| Compound | System | Theory | Remark | Electron-impact total ionization cross section (TICS) at 70 eV [Å²] | Electron-impact total ionization cross section (TICS) at 100 eV [Å²] | Electron-impact total ionization cross section (TICS) at 200 eV [Å²] | Electron-impact total ionization cross section (TICS) at 500 eV [Å²] | Electron-impact total ionization cross section (TICS) at 1000 eV [Å²] |
|---|---|---|---|---|---|---|---|---|
| gaseous AlMe3(CO) | name: carbonyltrimethylaluminium | binary-encounter-Bethe (BEB) theory on G0W0 levels//ωB97X-D3(BJ) | not checked against measurements | 16.2 | 15.5 | 12.1 | 7.03 | 4.24 |
| gaseous SnCl2(PMe3) | name: dichloro(trimethylphosphine)tin | binary-encounter-Bethe (BEB) theory on G0W0 levels//ωB97X-D3(BJ) | not checked against measurements | 25.1 | 23.6 | 17.8 | 10.0 | 5.98 |
| gaseous Zr(CH2tBu)Cl3 | name: trichloro(neopentyl)zirconium | binary-encounter-Bethe (BEB) theory on G0W0 levels//ωB97X-D3(BJ) | not checked against measurements | 29.0 | 27.9 | 21.7 | 12.6 | 7.55 |
| gaseous WOCl4(SMe2) | name: tetrachloro(dimethyl sulfide)oxotungsten | binary-encounter-Bethe (BEB) theory on G0W0 levels//ωB97X-D3(BJ) | not checked against measurements | 29.9 | 28.8 | 22.5 | 13.0 | 7.83 |
| gaseous AlH2(NEt2) | name: (diethylamido)dihydridoaluminium | binary-encounter-Bethe (BEB) theory on G0W0 levels//ωB97X-D3(BJ) | not checked against measurements | 18.2 | 17.5 | 13.6 | 7.81 | 4.69 |
| gaseous RhOBr | name: bromooxorhodium | binary-encounter-Bethe (BEB) theory on G0W0 levels//ωB97X-D3(BJ) | not checked against measurements | 11.3 | 11.1 | 9.00 | 5.42 | 3.32 |
| gaseous SnCl2(NMe2)2 | name: dichlorobis(dimethylamido)tin | binary-encounter-Bethe (BEB) theory on G0W0 levels//ωB97X-D3(BJ) | not checked against measurements | 27.3 | 26.3 | 20.5 | 11.8 | 7.12 |
| gaseous BMe2(NC4H8) | name: dimethyl(pyrrolidino)borane | binary-encounter-Bethe (BEB) theory on G0W0 levels//ωB97X-D3(BJ) | not checked against measurements | 21.8 | 21.2 | 16.6 | 9.68 | 5.85 |
| gaseous ZnEt2 | name: diethylzinc (DEZ) | binary-encounter-Bethe (BEB) theory on G0W0 levels//ωB97X-D3(BJ) | not checked against measurements | 15.6 | 15.2 | 12.4 | 7.65 | 4.78 |
| gaseous Ni(OH)(dmamp) | name: (1-dimethylamino-2-methyl-2-propoxo)(hydroxo)nickel | binary-encounter-Bethe (BEB) theory on Hartree-Fock orbitals with an ωB97M-V threshold | not checked against measurements; its ionization threshold is unsure | 21.8 | 22.1 | 18.8 | 11.7 | 7.30 |
| gaseous BCl2 | name: boron dichloride | binary-encounter-Bethe (BEB) theory on G0W0 levels//ωB97X-D3(BJ) | not checked against measurements | 8.48 | 8.10 | 6.22 | 3.55 | 2.13 |
| gaseous InCl(NH2)2 | name: diamidochloroindium | binary-encounter-Bethe (BEB) theory on G0W0 levels//ωB97X-D3(BJ) | not checked against measurements | 13.3 | 13.0 | 10.6 | 6.40 | 3.94 |